{"formula": "In6Al2P5Sb3", "sg": "Pm", "case": "neutral In vacancy (site 6 of 6), 32-atom cell", "xc": "r2SCAN", "avg. 1NN radial relaxation around the defect (+ outward, − inward) [Å]": -0.050, "largest atomic shift in the host crystal [Å]": 0.217}
{"formula": "AuCoS2(11-20) surface", "sg": "P6_3/mmc, No. 194", "case": "5.0 Å thick", "xc": "r2SCAN", "electron work function [eV]": 5.48}
{"formula": "Pb4Hf3TiO12", "sg": "Pm, No. 6", "xc": "optB88-vdW", "remark": "doubtful: it includes the strain energy of another functional's geometry", "formation enthalpy [eV atom⁻¹]": -2.82}
{"formula": "CrNi6Sb", "sg": "P4/mmm, No. 123", "case": "neutral Ni-site vacancy (next to 4 Cr and 8 Ni), periodic cell with 32 atoms", "xc": "PBEsol", "N(E) within ~0.4 eV of EF [states/eV per atom]": 1.036, "spin polarization ratio near the Fermi energy [%]": 36.64, "total magnetic moment per cell [Bohr magnetons]": 8.942, "highest spin moment of any atom [Bohr magnetons]": 1.876}
{"formula": "MgHg2ZnTe4", "sg": "R3m", "case": "(11-20) surface, 11.3 Å film", "xc": "r2SCAN+D4", "remark": "doubtful: it includes the strain energy of another functional's geometry", "E_surf [J/m2]": 0.30}
{"formula": "SrPb2F6(100) surface", "sg": "Immm, No. 71", "case": "8.3 Å thick", "xc": "LDA", "IP [eV]": 6.29}
{"formula": "HfV2WN2(110) surface", "sg": "P4mm, No. 99", "case": "4.3 Å thick", "xc": "MACE-MPA-0 (machine-learned potential)", "E_surf [J/m2]": 1.71}
{"formula": "Ti4Ru5Si(101) surface", "sg": "P4/mmm, No. 123", "case": "11.9 Å thick", "xc": "PET-OMAD-S (machine-learned potential)", "E_surf [J/m2]": 3.02}